{"formula": "In₂Ag₃Au₄", "case": "(001) surface slab, thickness ≈ 8 Å, indices referred to the ordered cell, Sn substituted for the outermost Ag", "xc": "SG4", "work function Φ [eV]": 4.49}
{"formula": "HfTa2MoC3", "sg": "R3m", "case": "(11-20) surface, 7.8 Å film", "xc": "hybrid DFT (HSE06)", "mean density of states in a window of roughly ±0.2 eV centred on EF [states/eV per atom]": 0.399}